{"formula": "marcasite-type ruthenium dinitride", "xc": "r2SCAN+rVV10", "enthalpy of formation [eV/atom]": 0.14}
{"formula": "BaCu2GeSe4", "sg": "I222", "xc": "r2SCAN+rVV10", "enthalpy of formation [eV/atom]": -0.80}
{"formula": "aluminum phosphate", "sg": "P2_1", "xc": "MACE-MPA-0 (machine-learned potential)", "enthalpy of formation [eV/atom]": -2.84, "experimental value": "AlPO4 (berlinite, P3121): formation enthalpy = -1733.4 kJ/mol (298.15 K)"}
{"formula": "KTlAg4Nb2S8", "sg": "Pm", "xc": "r2SCAN", "remark": "doubtful: it relaxed to a cell whose proportions differ from the given one's by over 8%", "atomic volume [A^3/atom]": 28.2}